DFT results

| Compound | Symmetry | System | Functional | Remark | Result | experimental value |
|---|---|---|---|---|---|---|
| tetragonal Mg9GaSn2 | P4/mmm | - | PBEsol | - | density of states within about 0.4 eV of the Fermi level 0.385 states/eV per atom | - |
| monoclinic Mg5In2Sn2 (001) surface | C2/m | 12.4 Å film | PBEsol | - | work function 3.7 eV | - |
| tetragonal PdAu4Ag3 (100) surface | I4/mmm | 8.1 Å film | HSE06 | doubtful: it includes the strain energy of another functional's geometry | surface energy 1.0 J/m2 | - |
| trigonal AlGeO3 (10-10) surface | P-31m | 12.6 Å film | MS-PBEl | - | electron affinity 3.0 eV | - |
| MnIr2Co | P4/mmm | Cr substituting for Mn, 1 in 8 | r2SCAN+rVV10 | doubtful: the run may have ended in a false, metastable or unconverged electronic or spin state | substitution energy 0.4 eV | - |
| monoclinic Zr6AlC4 | P2_1/m | Vac_Al^×, 44-atom cell, from the pure elements | r2SCAN+SOC | doubtful: it includes the strain energy of another functional's geometry | formation energy 2.2 eV | - |
| cubic MgYCo4 | F-43m | - | WC | - | magnetic moment 0.8 μB/atom | - |
| trigonal Sc3AgIn2 (10-10) surface | P-3m1 | 12.8 Å film | HSE06 | - | density of states within about 0.2 eV of the Fermi level 0.496 states/eV per atom | - |
| corundum-type In2O3 | R-3c | Au substituting for In, 6.25% Au | r2SCAN+D4 | - | net spin moment of the cell 2 μB; largest spin moment on one atom 0.890 μB | - |
| AgBF4 | Cmcm | O substituting for F (site 1 of 2), 1 in 24 | PBEsol | - | net spin moment of the cell 1 μB; largest spin moment on one atom 0.290 μB | - |
| monoclinic KGaSe2 | C2/c | - | HISS | - | calculated smallest direct gap 3.765 eV; hole mass (harmonic mean over directions) 1.083 m_e | - |
| hexagonal TiAl3 | P6_3/mmc | Ti_Al^×, 48-atom cell, Ti-rich | HSE06 | doubtful: it includes the strain energy of another functional's geometry | formation energy -0.6 eV | - |
| orthorhombic Ba2Pd3Ga4Sn | C222 | Al_Ga (site 1 of 3), 1 in 12 | rev-vdW-DF2 | doubtful: it includes the strain energy of another functional's geometry | substitution energy -0.1 eV | - |
| rhombohedral KTlCl2 | R3m | - | r²SCAN | - | electron effective mass 1.28 m_e | - |
| monoclinic ordered Hf0.4Zr0.6Se2 | C2/m | - | r2SCAN+D3(BJ)-ATM | - | formation energy -1.6 eV/atom | - |
| GaPbIO6 | P312 | (11-20) surface, 5.2 Å film | HSE06 | - | calculated band gap 3.9 eV | - |
| Cr3Si-type Mo3Si | - | Nb_Si, 25% Nb | PBEsol | - | density of states within about 0.4 eV of the Fermi level 0.564 states/eV per atom | - |
| LaTa4O12 | Im-3m | neutral La interstitial, 34-atom cell | PBEsol | - | density of states within about 0.4 eV of the Fermi level 0.135 states/eV per atom | - |
| TiCoSi | P-62m | - | PBEsol | - | lattice constant a 5.955 Å; lattice constant c 3.682 Å | - |
| orthorhombic BeSiN2 | - | Se_Be, 12.5% Se | r2SCAN+D3(BJ)-ATM | - | calculated widest gap near the Fermi level 1.950 eV; calculated gap between filled and empty levels 1.950 eV | - |
| Zr3Cu4Ge2 | P31m | Li substituting for Cu (9-fold site), 1 in 12 | PBEsol | - | density of states within about 0.4 eV of the Fermi level 0.404 states/eV per atom | - |
| orthorhombic ordered Si0.5Ge0.5 (100) surface | Pnnm | 11.1 Å film, hydrogen-capped | HSE06 | - | calculated band gap 1.8 eV | Si0.5Ge0.5 (alloy, amorphous): optical gap 1.45 eV (film, hydrogenated a-Si,Ge:H, about 50 at.% Ge, glow discharge, Tauc plot) |
| monoclinic In3SnBi (001) surface | C2/m | 10.6 Å film | HSE06 | - | work function 4.0 eV | - |
| monoclinic RuFeIr3 (001) surface | C2/m | 10.2 Å film | PBEsol | - | surface energy 3.2 J/m2 | - |
| Sc6Se5S | C2/m | (010) surface, 5.7 Å film | PBEsol | - | density of states within about 0.2 eV of the Fermi level 0.584 states/eV per atom | - |
| trigonal MgYNi2Ga2 (10-10) surface | P-3m1 | 10.8 Å film | r²SCAN | - | work function 4.4 eV | - |
| orthorhombic LaO3 (001) surface | Cmcm | 10.4 Å film | r²SCAN | doubtful: the cell's symmetry or starting geometry may have kept it from a lower structure | mean distance to the nearest neighbour 1.818 Å; distance between the film's outermost nuclei 9.520 Å; shortest distance between two atoms 1.273 Å | - |
| orthorhombic BaVN3 (100) surface | Cmcm | 6.4 Å film | MS0 | doubtful: it includes the strain energy of another functional's geometry | surface energy 1.3 J/m2 | - |
| Na2TlAs | P21/m | - | r2SCAN+D4 | - | hole mass (harmonic mean over directions) 0.914 m_e | - |
| monoclinic ordered PbS0.5Te0.5 (001) surface | C2/m | 21.5 Å film | HLE16 | - | electron affinity 3.7 eV | - |
| hexagonal ordered NbSe1.5Te0.5 | P-6m2 | Vac_Te^×, 36-atom cell | r2SCAN+SOC | - | density of states within about 0.4 eV of the Fermi level 0.664 states/eV per atom | - |
| orthorhombic TiRuTaVO8 | Imm2 | - | LDA | - | calculated band gap 0.0 eV | - |